First-principles data

compound, system, functional, remark, result
amorphous SiO2 with 4.1 OH groups/nm², "C atom (in C5H5Hf; bonded to H, 2 C and Hf; one of 5 alike) of the adsorbed product of the step O-H* + (O)2Hf(C5H5)(NMe2)* → (O)3Hf(C5H5)* + HNMe2 (earlier: HfCp(NMe2)3 binds at O-H and loses NMe2 as HNMe2, then the grafted group loses NMe2 as HNMe2 to another O-H), coverage 0.69 per nm²", r2SCAN ΔSCF on r2SCAN+rVV10 geometries, "its lab check passed, but had no case like this; one small patch, and a learned potential made the glass; the surface is metastable, as it has a lower form; the product may have lower forms", "core-level C 1s binding energy (from the vacuum level of the adsorbate-free surface, calibrated to one measured line) 290.60 eV"
H_fcc/Ru(0001) at θ_H = 1, "C atom (in C4H10AlO; bonded to H, O and 2 C) of reacted AlMe2(OiPr) (split into C4H10AlO (on Ru) and CH4 (with H from the slab, with no bond to the surface)), coverage 0.99 per nm²", RPBE ΔSCF on r2SCAN+rVV10 geometries, "its lab check passed, but had no case like this; other products may be lower", "core-level C 1s binding energy (from the Fermi level, calibrated to one measured line) 285.94 eV"